Task: estimate the DFT (LDA) result for BiLi3Se3 (space group #161) (remark: doubtful: it includes the strain energy of another functional's geometry).
Answer: formation energy -0.90 eV per atom

Task: estimate the MS2 result for Sn2Ag (space group #225) (remark: doubtful).
Answer: density of states within about 0.2 eV of the Fermi level 0.511 states/eV per atom and mean Fermi velocity 10.49 10⁵ m/s